Simulation summary

* AlSb3O6 (Cmc2_1): r²SCAN+rVV10 enthalpy of formation -1.76 eV atom⁻¹
* Pt11AlGe24 (P2/m): r²SCAN enthalpy of formation -0.28 eV atom⁻¹
* CuGaGeS3 (P1), without spin polarization: r²SCAN enthalpy of formation -0.40 eV atom⁻¹
* Zr2Pd (Fd-3m): r²SCAN+rVV10 enthalpy of formation -0.41 eV atom⁻¹
* ZrMoO4 (P2/c): r²SCAN+U enthalpy of formation -2.87 eV atom⁻¹
* NbGeAs (P4/nmm): r²SCAN enthalpy of formation -0.51 eV atom⁻¹
* Sc6In2N (Fm-3m): GGA-PBEsol enthalpy of formation -0.81 eV atom⁻¹
* half-Heusler TiPdSn: r²SCAN+rVV10 enthalpy of formation -0.64 eV atom⁻¹
* BiCuSb14Te24 (Cm): r²SCAN+rVV10 enthalpy of formation -0.12 eV atom⁻¹
* MgHgB4C16N16 (P-3m1): HSE06+D3 enthalpy of formation 0.26 eV atom⁻¹
* SrMg11Pd (C2/m): r²SCAN enthalpy of formation -0.14 eV atom⁻¹
* Mn2Pd3CuIn2 (R3m): r²SCAN enthalpy of formation -0.43 eV atom⁻¹